[transition-state theory on HSE06-D3(BJ)//r2SCAN+rVV10] OH- and NH-terminated β-Si3N4(0001) (6.0 OH/nm², 6.0 NH/nm²), reaction OH* + aniline → NHPh* + H2O, 1.50 nm² cell, gas at 10 Pa (remark: r2SCAN+rVV10 missed its lab check on sticking probabilities; the slab has a lower form): log10 of the net rate per site in s⁻¹ at 150 °C, for this reaction in the absence of competing ones = -23.2, log10 of the net rate per site in s⁻¹ at 250 °C, for this reaction in the absence of competing ones = -19.0, log10 of the net rate per site in s⁻¹ at 350 °C, for this reaction in the absence of competing ones = -16.2, log10 of the net rate per site in s⁻¹ at 450 °C, for this reaction in the absence of competing ones = -14.1
[DFT-r2SCAN] a-InGaZnO4 (cooling rate 270 K/ps), O atom (bonded to 1 In, 1 Ga and 2 Zn; 3.26 Å from the defect) at an O vacancy (charge +2; the missing O was bonded to 1 In, 1 Ga and 1 Zn; nearest metals Zn at 1.7 Å, In at 2.1 Å, Ga at 2.9 Å, Zn at 3.2 Å and Zn at 3.5 Å) (remark: not checked against measurements; a learned potential made the glass; includes a lasting rearrangement of the glass; without the cell's charged background, about 0.2 eV higher per unit of positive charge; with the core hole its sign may differ): O 1s binding energy shift without final-state effects, relative to the O average in the defect-free film = 0.41 eV, defect-induced initial-state shift in the O 1s binding energy of the same atom = 0.10 eV
[r2SCAN + Kubo-Greenwood on PBEsol geometries] orthorhombic IrSi (space group Pnma), randomly placed interstitial O atoms, 6.0 per 100 lattice sites, atoms at rest, averaged over directions (remark: not checked against measurements; the true value may be far higher, owing to localization; part may come from the host's own distortion): residual (zero-temperature) resistivity = 305 μΩ·cm, concentration-normalised residual resistivity of the defects = 51 μΩ cm per % of sites
[rev-vdW-DF2] Al(N(CH3)2)F on the Al-terminated RuAl(100) surface: Al–F bond distance in the adsorbate = 1.89 Å
[TASK on r2SCAN geometries] SiGe (F-43m) with Al replacing 1.56% of the Ge atoms (3.7×10²⁰ cm⁻³), ordered alloy, periodic array of neutral dopants, at the undoped r2SCAN lattice, no spin-orbit coupling (remark: the same calculation in HSE06 missed its lab check): hole conductivity effective mass = 0.280 m₀, ħω_p = 1.34 eV
[r2SCAN+rVV10 on rev-vdW-DF2 geometries] one Sb atom on free-standing monolayer 1H-TaS2 with O in place of one S of the upper face (remark: this method missed its lab check; noisy, as this method makes the sheet falsely magnetic): energy of the transition state for crossing the sheet, with the free atom as zero = 2.67 eV, energy of the penetration transition state referenced to the adatom on the pristine sheet = 4.48 eV
[r2SCAN+rVV10] GaN:As (wurtzite, 2.08% of anion sites substituted), stress-free, Ga48N47As cell: Q_Bader(Ga), mean = 1.65 e, Q_Bader(N), mean = -1.66 e, Q_Bader(As), mean = -1.02 e
[dielectric-dependent range-separated hybrid r2SCAN] O2 at an tellurium site in freestanding monolayer 2H-MoTe2 (remark: such values missed their lab check): (+/0) thermodynamic transition level above the valence band edge = 0.10 eV, (+/0) thermodynamic transition level below the conduction band edge = 1.80 eV, (+1/0) charge transition level relative to the vacuum level = -5.30 eV, (0/−) thermodynamic transition level above the valence band edge = 1.63 eV, (0/−) thermodynamic transition level below the conduction band edge = 0.28 eV, (0/-1) charge transition level relative to the vacuum level = -3.77 eV
[RPBE//rev-vdW-DF2] CH3C(CH2)NC adsorbed on Ni/Si-terminated NiSi(111) (remark: the same calculation in rev-vdW-DF2 missed its lab check; the surface itself rearranges): formation energy taking CH4(g), NH3(g) and H2(g) as reference states = 5.73 eV
[DFT-HSE06] O vacancy near the interface of SiO2 on a Si0.75Ge0.25(001) layer strained to the Si lattice, 2.7 Å into the amorphous SiO2 from interface 1, at a site bonded to 2 Si (remark: one site in one model; one charge is only metastable; not converged with the cell's size; this method missed its lab check): trap energy E_T − E_V for the +2/0 transition, with respect to the a-SiO2 valence band = 2.13 eV, CTL (+2/0) depth below the a-SiO2 CBM = 5.34 eV
[r2SCAN+rVV10 with PBEsol's Born charges and ε∞] LaAlO3 in its perovskite form, (110) film at 0% biaxial strain, space group R-3c, pseudocubic axes a ≤ b, single domain at 0 K and fixed strain (remark: not checked against measurements; its symmetry isn't settled): min. principal dielectric constant (static) = 25.3, intermediate principal component of the diagonalized static dielectric tensor = 25.4, static dielectric constant κ along the highest-permittivity principal axis = 27.9
[r2SCAN on HSE06 geometries] diamond (C), H at an interstitial site (H_i), charge 0, spin 1/2, about D3d symmetry, nucleus: C with 4 C at 1.48 to 1.55 Å, 1.48 Å from the atom with the most spin, mean of 6 alike: atomic spin population (Voronoi partitioning) = -0.007 electrons